First-principles data

Tl$_{2}$BiSbTe$_{4}$ (space group #10) / perturbation theory (r2SCAN) / clamped-ion permittivity ε$_{∞}$ used for AMSET transport calculations: 26.2
TlBi$_{2}$Te (thallium bismuth telluride) (space group #123), (211) face / r2SCAN+rVV10 (remark: perhaps lowered by a distortion) / surface energy σ: 0.35 J/m²